DFT results

Crystal, Symmetry, System, Method, γ_avg [J/m2], Directionally averaged mean tensile surface stress f [N/m]
trigonal PtCuSn2 (0001) surface, P-3m1, "Cu termination above Sn and, on the other side, Sn termination above Pt", r²SCAN, 1.22, 0.3
tetragonal HfNiCuSi2 (101) surface, I-4m2, "Hf termination above Ni and, on the other side, Cu termination above Si", r²SCAN, 2.17, 1.2
GdTl, P4/mmm, "(100) surface, ending in Gd over Tl and, on the other side, ending in Tl over Gd", r²SCAN, 1.09, 0.4
cubic MgZrPt2 (100) surface, Fm-3m, "MgZr termination above 2 Pt and, on the other side, 2 Pt termination above MgZr", r²SCAN, 2.05, 1.5